Si$_{2}$GeSn (R3m)
functional: r2SCAN
mean atomic volume: 24.1 A^3/atom

Zn$_{5}$CdO$_{6}$ (Cm), +1% uniaxial strain parallel to [100]
functional: PBE
mean atomic volume: 13.1 A^3/atom